Compound; Symmetry; Functional; E_inv (r2SCAN, negative for inverted bands) [eV]
Sn3TeSe2; P-3m1; r2SCAN with spin-orbit coupling; 0.25